compound & space group & system & method & remark & result \\
\hline
Nb2Ni & I4/mcm & (100) surface, 6.2 Å film & HSE06 & - & vacuum work function 3.5 eV \\
Sc3BiTe2 & I4/mmm & (110)-oriented surface, film thickness 11.7 Å & TM & - & N(E) within ~0.2 eV of E_F 0.673 states/eV per atom \\
NaIBr2 & P63/mmc & (11-20) surface, 9.2 Å film & HSE06 & - & ionization potential 6.8 eV \\
NbVCrCo & I4/mmm & - & r²SCAN+rVV10 & doubtful & net magnetization 0.3 μ_B/atom \\
YScRuAg & P4mm & - & PBEsol & - & elastic stiffness constant C33 130.1 GPa; elastic stiffness constant C44 41.74 GPa; ν_H 0.322; polycrystalline longitudinal elastic wave velocity v_l 4.586 km/s; polycrystalline shear wave velocity 2.352 km/s; θ_D^el 292.6 K \\
Ti2SiAsTe2 & P-4m2 & sheet, 1 layer & r²SCAN+D3(BJ) & - & vacuum work function 4.8 eV \\
Co7Cu & Imm2 & (100)-oriented surface, film thickness 6.1 Å & PBEsol & - & net magnetization 1.5 μ_B/atom \\
Nb5S4 & I4/m & - & PET-MAD-S 1.6 (machine-learned potential) & without LO-TO splitting & maximum zone-center phonon frequency (no LO-TO splitting) 364 cm-1 \\
YPt2Ga & - & (10-10) film, about 11 Å thick (on the ordered crystal's own axes), with Pd for the outermost Pt & HSE06 & - & calculated band-gap energy 0.0 eV \\
Fr2PtTe2 & Immm & neutral Pt-site vacancy, supercell of 35 atoms & HSE06 & - & calculated E_gap (HOMO-LUMO) 0.763 eV; total spin moment per cell 2 Bohr magnetons; maximum site-projected spin moment 0.247 Bohr magnetons \\
1T-VS2 & P-3m1 & Cl substituting for S, 1 in 18 & rVV10 & - & a 3.254 Å; cell parameter along the c axis 5.811 Å; mean dopant–neighbour distance over the 3 closest atoms 2.564 Å; lattice volume change on a per-atom basis 0.570 % \\
ringwoodite (Mg2SiO4) & - & Mo dopant on a Si site, sublattice concentration 1/8 & r²SCAN & - & total spin moment per cell 2 Bohr magnetons \\
stannite-type Cu2ZnSnS4 & - & Ta dopant on a Sn site, sublattice concentration 1/4 & B3LYP & - & calculated largest E_g near the Fermi energy 1.121 eV; calculated E_gap (HOMO-LUMO) 0.000 eV \\
KBr3 & P-1 & (001)-oriented surface, film thickness 7.0 Å & r²SCAN & - & ionization potential 6.4 eV \\
Cs2GeCl5Br & I4mm & - & MACE-MPA-0 (machine-learned potential) & - & bulk modulus 6 GPa \\
In2Ga2S5Se & C2 & neutral S-site vacancy (site 1 of 3), supercell of 30 atoms & HSE06 & - & calculated largest E_g near the Fermi energy 1.308 eV; calculated E_gap (HOMO-LUMO) 1.308 eV \\
LaYAgAl & P4mm & (110)-oriented surface, film thickness 10.1 Å & r²SCAN+SOC & - & γ_surf 1.0 J m⁻² \\
Na3LiTi4Ir4Sn4 & P-43m & - & r²SCAN & - & formation energy from the elements -0.5 eV per atom \\
Ni2Cu4Al & R3m & - & PET-OMat-S (machine-learned potential) & - & formation energy from the elements 0.0 eV per atom \\
ZrV2Ga4 & I4/mmm & - & HSE06 & - & N(E) within ~0.4 eV of E_F 0.311 states/eV per atom \\
Cu2InSn & Pmc21 & - & r²SCAN & - & cell volume per atom 18 A^3/atom \\
Ga2SnI6 & R3 & In dopant on a Sn site, sublattice concentration 1/4 & rVV10 & - & calculated largest E_g near the Fermi energy 1.209 eV; calculated E_gap (HOMO-LUMO) 0.077 eV \\
ScCo4Zn & F-43m & Al dopant on a Zn site, sublattice concentration 1/4 & r²SCAN & - & a 6.766 Å; mean dopant–neighbour distance over the 16 closest atoms 2.833 Å; lattice volume change on a per-atom basis 0.101 % \\
wolframite-type GaTaO4 & P2/c & Bi dopant on a Ta site, sublattice concentration 1/8 & LDA & doubtful: it includes the strain energy of another functional's geometry & substitutional energy 8.6 eV \\